formula, space group, functional, "relative permittivity ε_r (electronic contribution, averaged over directions)", polarization-averaged long-wavelength refractive index
orthorhombic BaLaCuS2Se, Cmcm, DFT (PBEsol), 6.856, 2.618